Calculated properties

At the RPBE//rev-vdW-DF2 level, CH3OH on Ir(211) in the presence of preadsorbed EtCp (1.6 ligands/nm²) (1.82 nm² cell) (remark: the same calculation in rev-vdW-DF2 missed its lab check on clean surfaces; the clean surface's cell may differ in width) shows a change in adsorption energy relative to the clean surface (positive = weaker binding) of 0.20 eV.
According to PBEsol ΔSCF on r2SCAN+rVV10 geometries, an N atom (bonded to H and 2 C, and to Hf of the surface; donating an H bond to F) of intact adsorbed HNMe2 on amorphous HfO2 surface with F at an areal density of 6.7 atoms/nm² (coverage 0.84 per nm²) (remark: not checked against measurements; one small patch, and a learned potential made the glass; the surface is metastable, as it has a lower form; a bond of the surface opens) has a core-level N 1s binding-energy shift relative to N bonded to H and 2 C in gaseous HNMe2 of 0.87 eV.